DFT results

compound; symmetry; system; functional; remark; result
N vacancy with added H and F near the interface of Al2O3 on GaN(0001); -; 1.5 Å deep in GaN, interface 1, Ga-face (0001) GaN/Al2O3; HISS; "one site in one model; the same calculation in HSE06 missed its lab check"; trap energy ET − EV for the +1/-1 transition, with respect to the GaN valence band 3.40 eV
rutile TiO2; P42/mnm, #136; F_O–Al_Ti, charge +1, spin 1/2, about C1 symmetry, nucleus: O with 2 Ti at 1.87 to 2.03 Å and 1 Al at 1.93 Å, 2.66 Å from the atom with the most spin; HSE06; -; p contribution to the site's PAW-sphere spin magnetisation 0.026 electrons
amorphous In-Zn mixed oxide with a molar In-to-Zn ratio of 5:1; -; O atom (bonded to 3 In at 2.08 to 2.14 Å), defect-free, melt-quenched sample 4; r2SCAN with semicore states; "such values missed their lab check; a learned potential made the glass"; ¹⁷O QCC (C_Q) 4.92 MHz
CH4(ads) → CH3(ads) + H(ads) over CH3-precovered (8.6 per nm²) Al/Sc-terminated Al3Sc(111); -; lateral cell area: 1.16 nm²; harmonic transition-state theory on rev-vdW-DF2; this method missed its lab check on clean surfaces' barriers; "log10(k1/s⁻¹), forward step, T = 200 °C -9.8; log10(k1/s⁻¹), forward step, T = 300 °C -6.4; log10(k1/s⁻¹), forward step, T = 400 °C -3.9; log₁₀(k_−1/s⁻¹), reverse step, per site with θ = 1 for each reacting adsorbate, T = 300 °C 4.1; base-10 logarithm of the reaction probability per incident gas molecule at 300 °C, if not blocked by the layer -17.8"
GaN with SiO2 films on its polar faces; -; "O atom (bonded to 1 Si at 1.62 Å and 1 Ga at 1.82 Å with an angle of 125°; 2.7 Å from the defect's centre; 1.0 Å into the amorphous SiO2 from the interface at the Ga face (0001) of GaN) at an O vacancy (charge 0; 0.7 Å into the amorphous SiO2 from the interface at the Ga face (0001) of GaN) in a stack"; PBEsol ΔSCF on HSE06 geometries; "atoms' shifts narrowly missed their lab check; one small model of the interface"; "O 1s CLS vs. mean BE inside defect-free a-SiO2 -1.68 eV; initial-state O 1s CLS vs. the mean line of the defect-free a-SiO2 interior -0.40 eV; core-hole relaxation contribution to the O 1s chemical shift vs. the defect-free a-SiO2 interior average -1.28 eV"
baddeleyite-type HfO2; -; O_i–Nb_Hf, charge 0, spin 1/2, about C1 symmetry, nucleus: O with 3 Hf at 2.05 to 2.10 Å, 4.4 Å from the atom with the most spin; HSE06; "this charge is never the stable one; the sign means little, as η is near 1"; "nuclear quadrupole coupling constant of ¹⁷O -0.88 MHz; asymmetry parameter η 0.96"
wurtzite AlN; P63mc, #186; H_i–Zr_Al, charge -1, spin 1/2, about Cs symmetry, nucleus: Al with 4 N at 1.85 to 1.91 Å, 3.06 Å from the atom with the most spin; HSE06; the isotropic part lacks core polarization; "aluminum-27 A-tensor principal value closest to zero 26.1 MHz; ²⁷Al principal hyperfine constant Aii (middle in magnitude) 26.8 MHz; aluminum-27 A-tensor principal value with the largest magnitude 27.9 MHz"
amorphous oxide with a metal composition of In:Ga:Zn = 1:3:6; -; "O atom (neighbours Ga at 1.89 Å (which has 4 O), Zn at 2.00 Å (4 O), In at 2.15 Å (5 O), Zn at 2.16 Å (3 O); 2.4 Å from the defect) at an O vacancy (charge 0; the missing O was bonded to 1 Ga and 3 Zn; nearest metals Zn at 1.5 Å, Ga at 2.2 Å, Zn at 2.4 Å, Zn at 2.6 Å and Ga at 3.1 Å), broadened by 1 eV, energy scale aligned to the experimental peak of ZnO"; r2SCAN with a full core hole; "not checked against measurements; a learned potential made the glass; it may ionize in a larger cell"; "O K-edge XANES peak height (absolute cross section, peak 1 of 2) 1.10 Mb; O K-edge XAS intensity at the top of peak 2 of 2 (as a cross section) 0.50 Mb"